Computed values

Cs2Er2W2SiO12 (P212121) by PBE0 => cell volume per atom 18.6 Å³ per atom
Li3Hf2Zr2Ni4In3Pb (Cm) by HSE06 => cell volume per atom 16.4 Å³ per atom